[r2SCAN meta-GGA] Heusler MnRu2Sn(110), 6.5 Å thick film (remark: not the ground state): net magnetic moment = 0.80 μB per atom
[M08-SO] CsAlTe3 (P21/c): theoretical widest gap near the Fermi level = 4.099 eV, theoretical gap between filled and empty levels = 4.099 eV
[MS0] InGa2Sb3 (Cc), Ti substituting for Ga (site 1 of 2), 1 in 12: net spin moment of the cell = 1 μB, largest spin moment on one atom = 0.935 μB
[HSE06 hybrid DFT] Rb2SrSnTe4 (I-42m), (001) surface, 15.9 Å film: theoretical smallest direct gap = 1.838 eV